{"formula": "bare Cu(111)", "case": "reaction Hf(MeCp)2Me(OMe) → Hf(MeCp)2(OMe)* + Me* (Hf(MeCp)2Me(OMe) = methoxo(methyl)bis(methylcyclopentadienyl)hafnium) at a full inhibitor layer of acetic acid (bound by AcOH → C2H3O2* + ½ H2; 6.7 per nm²), less one molecule per cell,, 1.48 nm² cell", "xc": "r²SCAN+rVV10", "remark": "an unconfirmed saddle; the inhibitors move aside, over an unknown barrier", "reacting Hf-C distance at the transition state [angstrom]": 3.58, "reacting C-Cu distance at the transition state [angstrom]": 2.14}